Calculated properties

| Crystal | Space group | Theory | Remark | Highest Γ-point phonon frequency [cm-1] |
|---|---|---|---|---|
| AgNiO6Pd2 | C2/m | r2SCAN+U | without LO-TO splitting | 596 |
| Au2CaS2 | I4_1/amd | r²SCAN | without LO-TO splitting | 373 |